compound; space group; theory; theoretical density [g/cm³]; energy above the lowest-energy combination of other phases [meV/atom]; atomisation energy per atom [eV per atom]; DOS(E_F) [per eV per atom]
IrPdPt; P3̄m1; r²SCAN+rVV10; 18.71; 26; 6.06; 1.23